Simulation summary

4H-SiC, Ge$_{\mathrm{C}}$, 4H polytype, hexagonal (h) C site, neutral, 1e20 defects/cm³, 300 K, relaxation-time approximation by r2SCAN + T-matrix and Boltzmann transport (remark: this method missed its lab check) → phonon frequency f_50 at 50% of the accumulated κ$_{ph}$ 2.6 THz, MFP at the 50% point of the phonon thermal conductivity accumulation function 1600 nm